Computed values

Zn₂SnO₄ (zinc orthostannate) [No. 91], temperature: 600, bands: hse06, carriers: holes, doping: 19 by perturbation theory (r2SCAN) -> high-frequency dielectric constant used as input to AMSET 4.1
ZnInAsSe [R3m] by perturbation theory (r2SCAN) -> high-frequency dielectric constant used as input to AMSET 9.1